An Au<sub>i</sub> center in β-silicon nitride (charge -2, spin 1/2, about Cs symmetry, nucleus: N with 4 Si at 1.76 to 2.05 Å, 1.88 Å from the atom with the most spin) was studied in r2SCAN on HSE06 geometries (remark: this charge is never the stable one; in a test radical the isotropic part was over 25% off the all-electron value), where its a<sub>iso</sub>(¹⁴N) equals 38.3 MHz and its nitrogen-14 anisotropic hyperfine parameter (A∥ − a)/2 equals 7.14 MHz. An As<sub>N</sub> center in hexagonal gallium nitride (charge +1, spin 1/2, about C1 symmetry, nucleus: N with 4 Ga at 1.93 to 1.97 Å, 3.2 Å from the atom with the most spin) was studied in HSE06 hybrid DFT, where its a<sub>iso</sub>(¹⁴N) equals 8.92 MHz, its nitrogen-14 anisotropic hyperfine parameter (A∥ − a)/2 equals 4.78 MHz, its spin density integrated over the atom's Voronoi cell equals 0.091 electrons, its s-projected spin magnetization within the atom's PAW sphere equals 0.004 electrons and its N<sub>p</sub>↑ − N<sub>p</sub>↓ in the atom's PAW sphere equals 0.065 electrons. Within r2SCAN on HSE06 geometries, C on Al's site in wurtzite AlN (space group P63mc) (charge +2, spin 1/2, about Cs symmetry, nucleus: N with 4 Al at 1.87 to 1.91 Å, 2.89 Å from the atom with the most spin, mean of 2 alike) (remark: in a test radical the isotropic part was over 25% off the all-electron value) is found to have an a<sub>iso</sub>(¹⁴N) of 4.44 MHz and a nitrogen-14 anisotropic hyperfine parameter (A∥ − a)/2 of 2.58 MHz.